DFT results

bare (0001) face of ruthenium, (2,4-dimethylpentadienyl)(ethylcyclopentadienyl)ruthenium adsorbed on a full inhibitor layer of pyridine (bound by pyridine → pyridine*; 2.5 per nm²), less one molecule per cell,, A = 1.57 nm² per cell | r2SCAN+rVV10 | nearest-neighbour distance from the molecule's C to surface Ru 2.35 Å | vertical position of the precursor's Ru atom relative to the topmost non-hydrogen atom of the unperturbed layer, positive above 2.0 Å | adsorbate net charge from Bader analysis -0.14 e